Calculated properties

a-InGaZnO4 at a low density of 5.53 g/cm³, O atom (bonded to 2 In, 1 Ga and 1 Zn; 2.52 Å from the defect) at an O vacancy (charge 0; the missing O was bonded to 2 In, 1 Ga and 1 Zn; nearest metals Zn at 1.5 Å, Ga at 1.6 Å, In at 2.3 Å, In at 2.6 Å and Zn at 3.8 Å)
functional: LAK on r²SCAN geometries
remark: such values missed their lab check; a learned potential made the glass
quadrupole coupling C_Q of ¹⁷O: 3.78 MHz